Simulation summary

## monoclinic V4Mo5 intermetallic in C2/m, neutral vanadium vacancy defect (site 1 of 2), in the vanadium-rich limit, using a cell of 36 atoms
HSE results
remark: doubtful: it includes the strain energy of another functional's geometry
formation enthalpy: 4.19 eV

## monoclinic lead tin sulfide (PbSnS2) in C2/m, neutral Sn vacancy defect (site 3 of 3), 48-atom cell, chemical potentials of the pure elements
r²SCAN results
remark: doubtful: the cells may differ in a second way, such as a distortion that only some of them made, so their differences needn't come from the stated change
formation enthalpy: 0.53 eV

## triclinic ordered Cd0.25Hg0.5Zn0.25Te in P1, neutral Cd vacancy defect, 32-atom cell, chemical potentials of the pure elements
r²SCAN results
formation enthalpy: 2.39 eV

## monoclinic scandium indium nitride (Sc2InN3) in C2/c, neutral Sc vacancy defect (site 2 of 2), 36-atom cell, chemical potentials of the pure elements
HSE results
remark: doubtful: it includes the strain energy of another functional's geometry
formation enthalpy: 11.23 eV